Calculated properties

Formula & Space group & Case & Theory & Typical nearest-neighbour Ti–Ti separation [Å] & Typical distance d(Ti–Ni) to the closest Ni atom [Å] & Typical distance d(Ti–Si) to the closest Si atom [Å] & Typical nearest-neighbour Ni–Ni separation [Å] & Typical distance d(Ni–Si) to the closest Si atom [Å] & Typical nearest-neighbour Si–Si separation [Å] \\
\hline
nickel monosilicide (NiSi) & Pnma & titanium atoms randomly occupying nickel lattice sites, defect-to-lattice-site ratio 3.1:100, corresponding to 6% of the nickel positions & DFT-PBEsol & 4.19 & 2.61 & 2.43 & 2.64 & 2.27 & 2.62 \\